First-principles data

Within GGA-PBEsol, Ca2GeO4 (dicalcium germanate) (Ama2) is found to have an E_form of -2.57 eV/atom.

Within r2SCAN+D3(BJ)-ATM, CsGeTeS2 (P1) (remark: doubtful: it includes the strain energy of another functional's geometry) is found to have an E_form of -0.72 eV/atom.

RbBaSrO6Br (R3m) was studied in MACE-MPA-0 (machine-learned potential), where its E_form equals -1.34 eV/atom.

Within PET-OMAD-S (machine-learned potential), ZrPt2Cu (I4/mmm) is found to have an E_form of -0.84 eV/atom.

Zn3Si (P63/mmc) was studied in MACE-MPA-0 (machine-learned potential), where its E_form equals 0.19 eV/atom.

Within GGA-PBEsol, La2LuAlO6 (P21/c) is found to have an E_form of -3.43 eV/atom.

Ti3Fe3Ir3InGa2 (Imm2) was studied in r2SCAN+rVV10, where its E_form equals -0.51 eV/atom.

In3BNP3 (Cm) was studied in HSE06 hybrid DFT, where its E_form equals 0.04 eV/atom.

Within HSE06 hybrid DFT, Sn5SSe4 (I4/mmm) is found to have an E_form of -0.38 eV/atom.

Within HSE06+D3(BJ), SiGeS4 (I41/a) is found to have an E_form of -0.66 eV/atom.

NiAs-type CrSe (P63/mmc) was studied in r2SCAN+rVV10 (remark: not the ground state), where its E_form equals -0.68 eV/atom.

MgZn3Se3Te (R3m) was studied in r2SCAN+SOC (remark: doubtful: it includes the strain energy of another functional's geometry), where its E_form equals -0.90 eV/atom.

Within GGA-PBEsol, CaGa2Sb2O7 (R32) is found to have an E_form of -1.86 eV/atom.

Within r2SCAN+D3(BJ), LiGaO2 (I-42d) is found to have an E_form of -2.24 eV/atom.

Within DFT-LDA, TaNb3As4 (C2) is found to have an E_form of -0.72 eV/atom.

Within vdW-DF3-opt1, Ba2SrPbS4 (P2/m) is found to have an E_form of -1.90 eV/atom.

Within GGA-PBEsol, AlGa4As5 (R3m) is found to have an E_form of -0.34 eV/atom.

Mg3Sn3S2Se4 (P-3m1) was studied in MS-B86bl (remark: doubtful: it includes the strain energy of another functional's geometry), where its E_form equals -0.79 eV/atom.

Within GGA-PBEsol, K5CuO4 (C2/m) is found to have an E_form of -1.00 eV/atom.

Within r2SCAN meta-GGA, CaYAuAg (F-43m) is found to have an E_form of -0.59 eV/atom.

Within HSE06 hybrid DFT, Li6YLuAs4 (C2/m) is found to have an E_form of -1.13 eV/atom.

AgBSe2 (C2/m) was studied in r2SCAN+D3(BJ), where its E_form equals -0.11 eV/atom.

Within r2SCAN+D3(BJ), CsMg4PAs2 (P4/mmm) is found to have an E_form of -0.83 eV/atom.

BaLaV2O5 (P4/mmm) was studied in GGA-PBEsol (remark: doubtful), where its E_form equals -2.73 eV/atom.

Within WC, LiTiPdGa (F-43m) is found to have an E_form of -0.60 eV/atom.

Within BEEF-vdW, InSbCl6 (P312) is found to have an E_form of -1.10 eV/atom.

Within GGA-PBEsol, InGa6Sb7 (I-4m2) is found to have an E_form of -0.10 eV/atom.

Within GGA-PBEsol, Ba3In2P4 (C2/c) is found to have an E_form of -0.84 eV/atom.

Cs2SnS2O8 (R-3m) was studied in GGA-PBEsol, where its E_form equals -1.72 eV/atom.

Within HSE06 hybrid DFT, SrMgCuZn (R3m) is found to have an E_form of -0.12 eV/atom.

NbIr2Al (Fm-3m) was studied in r2SCAN meta-GGA, where its E_form equals -0.57 eV/atom.

Within PET-OMAD-S (machine-learned potential), GaPTe2Se2 (P1) (remark: doubtful: it relaxed to a cell whose proportions differ from the given one's by over 8%) is found to have an E_form of -0.12 eV/atom.